DFT results

diplatinum silicide (Pt2Si) (space group P31m), Au substitutional on Pt (Au_Pt) (11-fold site), 1 of 18 replaced / DFT-r2SCAN / density of states within about 0.4 eV of the Fermi level: 0.130 states/eV per atom
CoFeB (space group Ima2) / DFT-PBEsol / density of states within about 0.4 eV of the Fermi level: 0.837 states/eV per atom / spin polarisation near the Fermi level: -33.10 % / largest spin moment on one atom: 1.943 μB / energy of mixing from Fe2B and Co2B in the I4/mcm structure: -9.948 meV/atom